tetragonal V2Pt3 (I4/mmm) by hybrid DFT (HSE06) -> average DOS within approximately ±0.2 eV of the Fermi level 0.462 states/eV per atom
tetragonal LuZnSn2 (P4/nmm), (100) surface, 6.4 Å thin film by DFT (PBEsol) -> average DOS within approximately ±0.2 eV of the Fermi level 0.676 states/eV per atom
tetragonal Pt2Sn (I4/mmm), (100) surface, 9.8 Å thin film by MS-PBEl -> average DOS within approximately ±0.2 eV of the Fermi level 0.437 states/eV per atom
orthorhombic Sc7Ge2Te2 (Imm2), (010) surface, 13.7 Å thin film by optB88-vdW -> average DOS within approximately ±0.2 eV of the Fermi level 1.185 states/eV per atom
rhombohedral Sc2InS (R3m), (11-20) surface, 8.8 Å thin film by hybrid DFT (HSE06) -> average DOS within approximately ±0.2 eV of the Fermi level 0.510 states/eV per atom
rhombohedral Sc4Rh2CuZn (R-3m), (10-10) surface, 6.6 Å thin film by DFT (PBEsol) -> average DOS within approximately ±0.2 eV of the Fermi level 0.799 states/eV per atom
HfPd3, (0001) film, thickness of about 12 Å, with substitution of the outermost Pd by Ni by DFT (PBEsol) (remark: doubtful: the average over energy may be far from the value at the Fermi level itself, and can even change the other way) -> average DOS within approximately ±0.2 eV of the Fermi level 0.561 states/eV per atom
tetragonal SrRuPF (P4/nmm), (100) surface, 6.0 Å thin film by vdW-DF3-opt1 -> average DOS within approximately ±0.2 eV of the Fermi level 0.475 states/eV per atom
orthorhombic NbPtSi (Pnma), (010) surface, 7.6 Å thin film by DFT (PBEsol) -> average DOS within approximately ±0.2 eV of the Fermi level 0.845 states/eV per atom
hexagonal Y3Ag3Si2Ge (P-62m), (10-10) surface, 12.1 Å thin film by vdW-DF -> average DOS within approximately ±0.2 eV of the Fermi level 0.248 states/eV per atom
NbAu2Ag, (110) film, thickness of about 8 Å, with substitution of the outermost Ag by Cu by SOGGA (remark: doubtful) -> average DOS within approximately ±0.2 eV of the Fermi level 0.827 states/eV per atom
Hf2TaGe6 (C222), (001) surface, 13.8 Å film by DFT (PBEsol) -> average DOS within approximately ±0.2 eV of the Fermi level 0.490 states/eV per atom
beta-ZrSi (Cmcm), (100) surface, 5.6 Å film by r2SCAN+D3(BJ)-ATM -> average DOS within approximately ±0.2 eV of the Fermi level 0.668 states/eV per atom
monoclinic Fe3Pt2Ni (C2/m), (100) surface, 12.8 Å thin film by hybrid DFT (HSE06) -> average DOS within approximately ±0.2 eV of the Fermi level 0.374 states/eV per atom, spin polarisation near the Fermi level -33.92 %, largest local magnetic moment (spin contribution) 3.485 μB
AuAg4In (P3m1), (11-20) surface, 4.4 Å film by DFT-LDA (remark: doubtful) -> average DOS within approximately ±0.2 eV of the Fermi level 0.360 states/eV per atom
SrAu2AgAl2, (11-20) film, thickness of about 9 Å, with substitution of the outermost Ag by Mg by DFT (r2SCAN) (remark: doubtful) -> average DOS within approximately ±0.2 eV of the Fermi level 0.395 states/eV per atom